Simulation summary

paraelectric SbSI in Pnma
functional: r²SCAN
elastic constant C13: 6.0 GPa
elastic constant C33: 19.0 GPa